## CrFe3Te4 in P-43m, cubic, -3% biaxial strain in the (001) plane
PBEsol results
density: 6.975 g cm⁻³
average nearest-neighbor distance: 2.476 Å
shortest Te–neighbor distance in the first coordination shell: 2.456 Å
longest Te–neighbour distance in the first coordination sphere: 2.568 Å
(001) out-of-plane strain: 2.446 %

## Zr6GeSi in P-6m2, hexagonal
r2SCAN results
density: 6.675 g cm⁻³
average nearest-neighbor distance: 2.975 Å
lattice parameter a: 6.117 Å
lattice parameter c: 4.975 Å
average Ge-site bond length (12 nearest neighbors): 3.040 Å